Computed values

| Crystal | Symmetry | System | Method | Remark | Result |
|---|---|---|---|---|---|
| Nb2MoO6 | P21/c | - | DFT-r2SCAN | - | calculated least direct gap 0.52 eV |
| BiCuC<sub>2</sub>O<sub>6</sub> | No. 2 | - | r²SCAN+rVV10 | - | volume 13.1 Å³ per atom |
| CoLaC<sub>2</sub> | No. 38 | - | the RPA on formation and cohesion (on r²SCAN's orbitals) | from ferromagnetic hcp Co | formation energy by the RPA -0.28 eV per atom |
| Ru<sub>3</sub>YTe<sub>3</sub>O<sub>18</sub> | No. 155 | - | DFT-r2SCAN | the magnetic order is undecided | net moment 0.12 μB per atom |
| SnZrBi<sub>2</sub>S<sub>6</sub> | No. 166 | - | r²SCAN+rVV10 | - | energy of formation -0.70 eV per atom |
| W2O5 | C2/c | double counting: following, kelvin: 600 | r²SCAN+DMFT at 600 K | - | magnetic ions' share of the states at the poorer edge of the gap by DMFT, taken as 0 if there is no gap or a wide band sets it 0.00 % |
| Bi2InO2SeSCl | I4mm | - | r²SCAN+rVV10 | - | volume 19.8 Å³ per atom |
| ordered Fe<sub>2</sub>AlGe<sub>0.5</sub>Si<sub>0.5</sub> | No. 1 | - | DFT-r2SCAN | - | volume 12.3 Å³ per atom |
| FePd6Au | P4/mmm | - | DFT-r2SCAN | - | largest atomic moment 3.56 μB; magnetisation 0.52 T; size of the spin polarisation at Fermi level 58 %; lead of parallel spins over the best other order 25 meV per magnetic atom |
| VInI<sub>3</sub> | No. 161 | - | r²SCAN+U+rVV10 | - | largest atomic moment 2.70 μB; magnetisation 0.00 T; lead of parallel spins over the best other order -7 meV per magnetic atom |
| BiMg<sub>2</sub> | No. 139 | non-spin-polarized | r²SCAN+rVV10 | - | energy of formation -0.22 eV per atom |
| Sn<sub>2</sub>TiAs<sub>4</sub> | No. 156 | - | r²SCAN+rVV10 | - | volume 21.7 Å³ per atom |
| MnInO<sub>5</sub>As | No. 15 | - | DFT-r2SCAN | - | calculated band gap 0.80 eV |
| Mg5B4 | P6/mmm | - | DFT-r2SCAN | - | net moment 0.00 μB per atom |
| CdScCeH<sub>7</sub> | No. 2 | - | r²SCAN+rVV10 | the magnetic order is undecided | net moment 0.10 μB per atom |
| GaS2 | P21/c | - | r²SCAN+rVV10 | - | energy of formation -0.63 eV per atom |
| TcOs<sub>3</sub>In<sub>4</sub>O<sub>14</sub> | No. 166 | - | DFT-r2SCAN | - | net moment 0.05 μB per atom |
| Ga<sub>3</sub>La<sub>5</sub>Ba | No. 62 | - | DFT-r2SCAN | - | volume 30.6 Å³ per atom |
| aluminum monofluoride | No. 107 | - | DFT-r2SCAN | - | energy of formation -2.22 eV per atom |
| AlScPdTe<sub>5</sub> | No. 156 | - | r²SCAN+rVV10 | - | energy of formation -0.72 eV per atom |
| NiFe<sub>2</sub> | No. 139 | - | DFT-PBEsol | - | net moment 1.78 μB per atom |
| Mo<sub>2</sub>YN<sub>5</sub> | No. 15 | - | DFT-r2SCAN | - | net moment 0.00 μB per atom |
| K2Na2VMo3O12 | P4mm | - | DFT-r2SCAN | - | energy above competing phases 38 meV/atom |
| MoYSbO<sub>7</sub> | No. 2 | - | r²SCAN+rVV10 | - | volume 14.5 Å³ per atom |